compound & space group & theory & calculated widest gap near the Fermi level [eV] & calculated gap between filled and empty levels [eV] \\
\hline
Sr6Sn2O & P21/c & HISS & 0.668 & 0.668 \\